Formula; Case; Method; Remark; Electronic dielectric constant along a; ε^∞_bb; Clamped-ion dielectric constant in the c direction
(001) SrTiO3/CaTiO3 perovskite SL; 3/1 SL, zero-stress cell, space group 26 (Pmc2₁), pseudocubic frame, a ≤ b; DFT (LDA); the same calculation in PBEsol on the r2SCAN+rVV10 structure missed its lab check; 6.19; 6.19; 6.25
perovskite NaTaO3; (001) film at +2% biaxial strain, space group Amm2, pseudocubic axes a ≤ b; DFT (LDA); "the same calculation in PBEsol on the r2SCAN+rVV10 structure missed its lab check; its symmetry isn't settled"; 5.26; 5.33; 5.26
B1-MgO/B1-ZnO (001) superlattice; period of 2 + 2 cation planes, relaxed to zero stress, P4/nmm symmetry, axes apc ≤ bpc; DFT-PBEsol; the same calculation in PBEsol on the r2SCAN+rVV10 structure missed its lab check; 4.23; 4.23; 4.04
Ta/N co-doped BaTiO3 perovskite (1 Ta replacing Ti and 1 N replacing O per 8 f.u.); zero-stress geometry with Cm symmetry, lowest-energy atomic arrangement found, axes chosen so that apc ≤ bpc ≤ cpc; PBEsol on r²SCAN+rVV10 geometries; this method missed its lab check; 5.99; 5.99; 6.13
rutile TiO2 with 1 Gd for Ti and 1 interstitial H in 16 formula units; lowest arrangement found, stress-free, space group P1, the ideal rutile cell's axes a ≤ b; PBEsol on r²SCAN+rVV10 geometries; "this method missed its lab check; the rutile cell can't hold a distortion that may lower it"; 6.85; 6.83; 8.01
rock-salt MgO:Ga with 4 Ga substituting for Mg and 2 Mg vacancies, 16 formula units; lowest-energy configuration found, zero stress, space group C2/m, pseudocubic axes with a ≤ b ≤ c; DFT (LDA); the same calculation in PBEsol on the r2SCAN+rVV10 structure missed its lab check; 3.37; 3.39; 3.47
(111) CaTiO3/CaHfO3 perovskite SL; stress-free P21/c phase, 1/1 cation-plane repeat, referred to the pseudocubic cell with a ≤ b ≤ c; PBEsol on r²SCAN+rVV10 geometries; this method missed its lab check; 5.20; 5.25; 5.25
Nd/Al co-doped BaTiO3 perovskite (3 Nd replacing Ba and 3 Al replacing Ti per 8 f.u.); P1, one SQS, σij = 0, pseudocubic frame with a ≤ b ≤ c; DFT (LDA); the same calculation in PBEsol on the r2SCAN+rVV10 structure missed its lab check; 5.66; 5.75; 5.77